{"formula": "wurtzite Zn0.750Be0.250O, 180° domain wall, (10-10) wall plane", "case": "inversion boundary IDB* with zigzag structure, one sample of random alloy disorder on 216 sites", "xc": "r2SCAN+rVV10", "remark": "not checked against measurements", "domain wall formation energy (DWE) [mJ/m²]": 179, "mean DW migration barrier, planar wall, per step [mJ/m²]": 278}
{"formula": "LiAg2Ge (lithium silver germanide)", "sg": "Fm-3m", "xc": "r2SCAN", "remark": "not checked against measurements; the phonons aren't converged", "electron-phonon coupling strength λ": 0.533, "transport e-ph coupling strength λ_tr": 0.531, "logarithmic average phonon frequency ω_log [meV]": 7.71}
{"formula": "fluorinated α-Al2O3(0001) (15.3 bridging F/nm²)", "case": "O atom (bonded to F and 2 Al of the surface) of reacted atomic O (turned into FO (with F from the slab, on Al)), at a coverage of 0.73/nm²", "xc": "PBEsol ΔSCF on r2SCAN+rVV10 geometries", "remark": "not checked against measurements; other products may be lower; less sure, as electrons probably drifted into a level that the hole pulls down", "O 1s BE shift from O with 2 bonded H neighbors in H2O vapor [eV]": 0.49}
{"formula": "adsorbed TiCl4 on bare Ta(110)", "case": "non-dissociative adsorption, θ = 0.81 nm⁻²", "xc": "vdW-DF2", "d_min(Ti_ads-Ta_surf) [Å]": 2.73}
{"formula": "gas-phase reaction Sc(acac)3 → Sc(CH3C(O)CHCO)(acac)2 + CH3", "case": "acac: acetylacetonate", "xc": "r2SCAN+rVV10//PBE0-D3(BJ)", "remark": "not checked against measurements", "reaction enthalpy at 298 K [kJ/mol]": 355.5}
{"formula": "interstitial N solute at the (111) twin interface in NiSi with the MnP structure", "case": "2.63 solute atoms/nm²", "xc": "r2SCAN", "nearest-neighbour N–Si spacing (minimum) [Å]": 1.81, "nearest-neighbour N–Ni spacing (minimum) [Å]": 2.02, "N solute Bader net charge [e]": -1.96, "change in grain boundary normal expansion with respect to the clean boundary [Å]": 0.06}
{"formula": "a Ga dangling bond (backed by three N) near the interface of Si3N4 on GaN(1-100)", "case": "0.7 Å into the GaN from interface 1, total charge 0, reaction: Ga• + H2 → Ga-H + H", "xc": "HSE06", "remark": "one path at one site in one model; the end was held apart, and is no minimum; not checked against measurements", "reaction energy (negative = exothermic) [eV]": 1.14}
{"formula": "CH3CH2OH* → CH2CH2OH* + H* on Co(0001)", "xc": "rev-vdW-DF2", "remark": "not checked against measurements", "reaction energy relative to isolated adsorbed species, without coadsorbate interactions [eV]": 0.11}